Simulation summary

C8H11N3O4 in No. 4 by r2SCAN+rVV10 => electron density of states mass 9.7 m_e, effective density of conduction states at 300 K 7.6e+20 per cm³, distance to the next conduction band 0.00 eV, hole mass 22 m_e, hole density of states mass 9.9 m_e, effective density of valence states at 300 K 7.8e+20 per cm³
Li2CdSiS4 in No. 82 by r²SCAN => electron density of states mass 0.39 m_e, effective density of conduction states at 300 K 6.2e+18 per cm³, distance to the next conduction band 0.22 eV, hole mass 2.0 m_e, hole density of states mass 3.9 m_e, effective density of valence states at 300 K 1.9e+20 per cm³
Tm2MoO6 in No. 15 by r²SCAN => electron density of states mass 8.5 m_e, effective density of conduction states at 300 K 6.3e+20 per cm³, distance to the next conduction band 0.00 eV, hole mass 2.2 m_e, hole density of states mass 5.8 m_e, effective density of valence states at 300 K 3.5e+20 per cm³
CaBi6O4(AsO4)4 in No. 2 by r²SCAN => electron density of states mass 2.6 m_e, effective density of conduction states at 300 K 1.1e+20 per cm³, distance to the next conduction band 0.07 eV, hole mass 6.4 m_e, hole density of states mass 11 m_e, effective density of valence states at 300 K 9e+20 per cm³
KEuBr3 in No. 148 by r2SCAN+rVV10 => electron density of states mass 0.24 m_e, effective density of conduction states at 300 K 2.9e+18 per cm³, distance to the next conduction band of its spin 0.79 eV, distance to the conduction bottom of the other spin 0.16 eV, hole density of states mass 32 m_e, effective density of valence states at 300 K 4.6e+21 per cm³
Y2Cu2O2TeS in No. 99 by r²SCAN => electron density of states mass 0.47 m_e, effective density of conduction states at 300 K 8.1e+18 per cm³, distance to the next conduction band 1.04 eV, hole mass 0.62 m_e, hole density of states mass 4.0 m_e, effective density of valence states at 300 K 2e+20 per cm³
RbSrIrH6 in No. 216 by r²SCAN => electron density of states mass 1.5 m_e, effective density of conduction states at 300 K 4.4e+19 per cm³, distance to the next conduction band 1.90 eV, distance to the next valence band 0.00 eV
Na2Tb2ZrSe6 in C2/m by r2SCAN+rVV10 => electron density of states mass 1.4 m_e, effective density of conduction states at 300 K 4.2e+19 per cm³, distance to the next conduction band 0.26 eV, hole mass 0.64 m_e, hole density of states mass 1.2 m_e, effective density of valence states at 300 K 3.4e+19 per cm³